{"compound": "BaSr", "space_group": "Pm-3m", "method": "GGA-PBEsol", "elastic constant C44 [GPa]": 12.08, "VRH Poisson's ratio": 0.249, "longitudinal acoustic velocity (polycrystalline average) [km s⁻¹]": 2.383, "polycrystalline transverse sound velocity [km s⁻¹]": 1.377, "θ_D from elastic constants [K]": 119.8}
{"compound": "wurtzite boron nitride", "experiment": "BN (hexagonal, P63/mmc): band gap 6.0 eV", "method": "HSE", "calculated band-gap energy [eV]": 6.5}
{"compound": "indium gallium aluminum phosphide InGa2AlP4", "space_group": "C2/m", "method": "OFR2", "remark": "doubtful: it includes the strain energy of another functional's geometry", "E_form [eV per atom]": -0.1}
{"compound": "La2CoNi5Cu4", "space_group": "Cmmm", "method": "HSE", "calculated band-gap energy [eV]": 0.0}
{"compound": "zinc hafnium nitride ZnHfN2", "space_group": "R-3m", "method": "MS0", "remark": "doubtful", "electron effective mass [m_e]": 0.50}
{"compound": "1T-HfSe2", "space_group": "P-3m1", "system": "at 1.5 GPa", "method": "r2SCAN+D3(BJ)", "V/N [Å³ per atom]": 24}
{"compound": "cesium strontium manganese bromide Cs2SrMnBr6", "space_group": "Fm-3m", "method": "GGA-PBEsol", "V/N [Å³ per atom]": 35}
{"compound": "Mo-Pt compound MoPt3", "space_group": "Pmmm", "method": "r²SCAN", "V/N [Å³ per atom]": 15}
{"compound": "Ti-Cu-Al compound TiCu2Al", "space_group": "P4/mmm", "method": "GGA-PBEsol", "E_form [eV per atom]": -0.2}
{"compound": "InGaN2", "space_group": "R-3m", "system": "+0.8% biaxial strain in the (10-10) plane", "method": "LAK", "V/N [Å³ per atom]": 11}
{"compound": "indium gallium aluminum antimonide InGaAlSb3", "space_group": "Cc", "method": "MACE-MPA-0 (machine-learned potential)", "remark": "without LO-TO splitting", "ω_max(Γ) [cm⁻¹]": 288}
{"compound": "V-Pd-Ag compound VPd2Ag", "space_group": "P4/mmm", "method": "PBEsol+DMFT", "maximum long-time d-shell magnetic moment in the paramagnetic phase [μ_B]": 0.905, "highest instantaneous on-site magnetic moment of the d electrons [μ_B]": 2.155, "quasiparticle mass renormalization": 1.619}
{"compound": "NaMgAsO4", "space_group": "I-4", "method": "r²SCAN", "calculated direct band gap [eV]": 4.860}
{"compound": "ordered ScSe0.75S0.25", "space_group": "Pm-3m", "method": "GGA-PBEsol", "lowest optical phonon frequency at Γ (imaginary shown as negative) [cm⁻¹]": 55.44}
{"compound": "tungsten carbide W4C3", "space_group": "Cmmm", "system": "on the lattice of V4C3", "method": "GGA-PBEsol", "e-ph coupling constant": 0.703, "electron MFP at 300 K [nm]": 4.522}
{"compound": "Ti-Pt-Pd compound Ti2PtPd", "space_group": "Cmmm", "method": "TM", "density of states within about 0.2 eV of the Fermi energy [states/eV per atom]": 1.108, "mean Fermi velocity ⟨v_F⟩ [10⁵ m/s]": 3.618}
{"compound": "Cs3H2F", "space_group": "Immm", "system": "+0.75% biaxial strain in the (001) plane", "method": "PBEsol+D3(BJ)", "calculated direct band gap [eV]": 2.660}
{"compound": "Ba4Au2AsP", "space_group": "P2/m", "method": "HSE", "calculated direct band gap [eV]": 1.186}
{"compound": "Ga3AlP2N2", "space_group": "Amm2", "method": "GGA-PBEsol", "polycrystalline shear modulus in the Voigt-Reuss-Hill approximation [GPa]": 64.93, "VRH-averaged elastic modulus E [GPa]": 165.0, "VRH Poisson's ratio": 0.271, "theoretical Vickers hardness (H_v, empirical model) [GPa]": 9.804, "longitudinal acoustic velocity (polycrystalline average) [km s⁻¹]": 6.819, "polycrystalline transverse sound velocity [km s⁻¹]": 3.823}
{"compound": "titanium selenide Ti2Se3", "space_group": "R-3c", "system": "-0.5% biaxial strain in the (0001) plane", "method": "GFN1-xTB (tight binding)", "remark": "without LO-TO splitting", "ω_max(Γ) [cm⁻¹]": 262}
{"compound": "rubidium tin arsenide RbSnAs", "space_group": "P3m1", "method": "LDA", "V/N [Å³ per atom]": 31}
{"compound": "SrAs2O6", "space_group": "P-31m", "method": "GGA-PBEsol", "highest Gamma-point phonon wavenumber of the calculated cell [cm⁻¹]": 726.7}
{"compound": "ordered AlP0.5As0.5", "space_group": "R-3m", "method": "GFN1-xTB (tight binding)", "remark": "without LO-TO splitting", "ω_max(Γ) [cm⁻¹]": 277}
{"compound": "Ba-Y compound Ba3Y", "space_group": "P4/mmm", "method": "LDA", "V/N [Å³ per atom]": 46}